DFT results

PBE0-D3(BJ)//ωB97X-D3(BJ) gives the gas-phase ion-pair formation e⁻ + Mo(NtBu)H2 → MoH2⁻ + NtBu⁺ (rearranged) + e⁻ (remark: not checked against measurements) a thermodynamic threshold energy at 0 K of 9.20 eV.

r2SCAN-D4//ωB97X-D3(BJ) predicts that the dipolar dissociation (DD) channel e⁻ + AsOF3 → O⁻ + [AsF3]⁺ + e⁻ (gas phase) (remark: not checked against measurements) has a thermodynamic threshold energy at 0 K of 13.49 eV.

r2SCAN-D4//ωB97X-D3(BJ) predicts that F⁻ production by DEA to gas-phase TeF2 with TeF as the neutral fragment (remark: not checked against measurements) has a thermodynamic threshold energy at 0 K of 0.37 eV.

ωB97M-V//ωB97X-D3(BJ) gives the gas-phase dissociative electron attachment e⁻ + Ta(OEt) → Ta + OEt⁻ (remark: not checked against measurements; includes a large, rough spin-orbit shift; an atom's spin-orbit lowering may be too small) a thermodynamic threshold energy at 0 K of 2.67 eV.

PBE0-D3(BJ)//ωB97X-D3(BJ) predicts that the dipolar dissociation (DD) channel e⁻ + ReOF → O⁻ + [ReF]⁺ + e⁻ (gas phase) (remark: not checked against measurements) has a thermodynamic threshold energy at 0 K of 13.31 eV.

CCSD(T)//ωB97X-D3(BJ) gives the reaction AuCl(PH3)(g) + e⁻ → Au(PH3)⁺(g) + Cl(g) + 2e⁻ (remark: not checked against measurements) a thermodynamic threshold energy at 0 K of 10.97 eV.

PBE0-D3(BJ)//ωB97X-D3(BJ) gives the gas-phase dissociative electron attachment e⁻ + HfF4(PMe3) → HfF3(PMe3)⁻ + F (remark: not checked against measurements) a thermodynamic threshold energy at 0 K of 6.49 eV.

CCSD(T)//ωB97X-D3(BJ) gives the gas-phase dissociative ionization e⁻ + BH2(tBu) → BH(tBu)⁺ (rearranged) + H + 2 e⁻ (remark: not checked against measurements) a thermodynamic threshold energy at 0 K of 10.44 eV.

CCSD(T)//ωB97X-D3(BJ) gives the dissociative attachment process e + HfI2 → I + HfI⁻ in the gas phase (remark: not checked against measurements; includes a large, rough spin-orbit shift) a thermodynamic threshold energy at 0 K of 2.87 eV.

B2GP-PLYP-D3(BJ)//ωB97X-D3(BJ) gives the gas-phase ion-pair formation e⁻ + SiMe2(NHMe) → SiMe(NHMe)⁺ + CH3⁻ + e⁻ (remark: not checked against measurements) a thermodynamic threshold energy at 0 K of 9.67 eV.

PBE0-D3(BJ)//ωB97X-D3(BJ) gives the gas-phase dissociative electron attachment e⁻ + SeCl3 → SeCl2⁻ + Cl (remark: not checked against measurements) a thermodynamic threshold energy at 0 K of -1.18 eV.

CCSD(T)//ωB97X-D3(BJ) predicts that the gas-phase dissociative ionization e⁻ + CH2FCH=CH2 → allyl + F⁺ + 2 e⁻ (parent molecule: 3-fluoropropene, allyl: allyl radical) has a thermodynamic threshold energy at 0 K of 21.47 eV.

PBE0-D3(BJ)//ωB97X-D3(BJ) gives the gas-phase dissociative ionization e⁻ + AsCl2(NHtBu) → AsCl2 + NHtBu⁺ (rearranged) + 2 e⁻ (remark: not checked against measurements) a thermodynamic threshold energy at 0 K of 7.68 eV.

PBE0-D3(BJ)//ωB97X-D3(BJ) gives the ionizing electron–molecule collision e + Ti(NH2) → NH2 + Ti⁺ + 2e in the gas phase (remark: not checked against measurements) a thermodynamic threshold energy at 0 K of 10.05 eV.

PBE0-D3(BJ)//ωB97X-D3(BJ) gives the dipolar dissociation (DD) channel e⁻ + GeF3(OH) → F⁻ + [GeF2(OH)]⁺ + e⁻ (gas phase) (remark: not checked against measurements) a thermodynamic threshold energy at 0 K of 11.19 eV.

PBE0-D3(BJ)//ωB97X-D3(BJ) predicts that the gas-phase dissociative electron attachment e⁻ + Ta(NEt2) → Ta⁻ + NEt2 (remark: not checked against measurements; an atom's spin-orbit lowering may be too small) has a thermodynamic threshold energy at 0 K of 3.38 eV.

ωB97M-V//ωB97X-D3(BJ) predicts that the gas-phase dissociative electron attachment e⁻ + 1,4-C6H4(NH2)2 → C6H6N (SMILES Nc1cc[c]cc1) + NH2⁻ (parent molecule: 1,4-diaminobenzene) (remark: not checked against measurements) has a thermodynamic threshold energy at 0 K of 3.79 eV.

B2GP-PLYP-D3(BJ)//ωB97X-D3(BJ) gives the gas-phase dissociative electron attachment e⁻ + Pt(PMe3) → Pt⁻ + PMe3 (remark: not checked against measurements; includes a large, rough spin-orbit shift) a thermodynamic threshold energy at 0 K of 1.51 eV.

CCSD(T)//ωB97X-D3(BJ) predicts that the gas-phase dissociative electron attachment e⁻ + TaOBr → TaBr + O⁻ (remark: not checked against measurements; a ground state's spin is unsure) has a thermodynamic threshold energy at 0 K of 6.55 eV.

ωB97M-V//ωB97X-D3(BJ) predicts that the gas-phase dissociative ionization e⁻ + Ru(dmpd) → Ru⁺ + dmpd + 2 e⁻ (dmpd: 2,4-dimethylpentadienyl) (remark: not checked against measurements; unsure, as CCSD(T) disagrees; an atom's spin-orbit lowering may be too small) has a thermodynamic threshold energy at 0 K of 9.92 eV.

CCSD(T)//ωB97X-D3(BJ) predicts that the gas-phase ion-pair formation e⁻ + GeH2(iPr) → GeH2⁻ + iPr⁺ + e⁻ (remark: not checked against measurements) has a thermodynamic threshold energy at 0 K of 8.26 eV.

r2SCAN-D4//ωB97X-D3(BJ) predicts that the gas-phase reaction e + WSF → WF + S⁺ + 2e (remark: not checked against measurements) has a thermodynamic threshold energy at 0 K of 16.16 eV.

r2SCAN-D4//ωB97X-D3(BJ) predicts that the gas-phase dipolar dissociation e⁻ + GaCl(OH2) → GaCl⁻ + H2O⁺ + e⁻ (remark: not checked against measurements) has a thermodynamic threshold energy at 0 K of 12.35 eV.

ωB97M-V//ωB97X-D3(BJ) predicts that the gas-phase dissociative ionization e⁻ + WF(NH2) → W(NH2) + F⁺ + 2 e⁻ (remark: not checked against measurements; a ground state's spin is unsure) has a thermodynamic threshold energy at 0 K of 23.56 eV.